First-principles data

| Crystal | Symmetry | Theory | Result |
|---|---|---|---|
| ErCoGa | Pnma, #62 | r2SCAN | density ρ 9.36 g/cm³; formation energy with respect to competing phases 13 meV/atom; Fermi-level density of states 0.61 per eV per atom |
| ZnAlAsS | Pmn21 | r2SCAN+rVV10 | density ρ 3.94 g/cm³; cohesive energy Ec 3.67 eV/atom |